First-principles data

- rhombohedral Ba2Au6ZnAl (R-3m, No. 166): r2SCAN meta-GGA mean Bader charge (Ba) 1.41 e, mean Bader charge (Au) -0.89 e, mean Bader charge (Zn) 0.47 e, mean Bader charge (Al) 2.02 e
- orthorhombic LiVO2(TeO3) (P2_12_12_1, No. 19): r2SCAN meta-GGA mean Bader charge (Li) 0.91 e, mean Bader charge (V) 2.29 e, mean Bader charge (Te) 2.46 e, mean Bader charge (O) -1.13 e